Calculated properties

* non-crystalline InGaZnO4 formed by cooling at 270 kelvin per picosecond, O atom (bonded to 2 Ga and 1 Zn; 3.14 Å from the defect) at an O vacancy holding one H (charge +1; as H on metal; the missing O was bonded to 2 In and 2 Zn; nearest metals Zn at 2.0 Å, Zn at 2.0 Å, In at 2.1 Å, Zn at 3.2 Å and Ga at 3.3 Å): r2SCAN (remark: not checked against measurements; a learned potential made the glass; includes a lasting rearrangement of the glass; without the cell's charged background, about 0.2 eV higher per unit of positive charge; with the core hole its sign may differ) initial-state O 1s binding-energy shift (relative to its element's mean in the defect-free film) 0.08 eV, initial-state O 1s binding-energy shift (relative to the same atom without the defect) -0.09 eV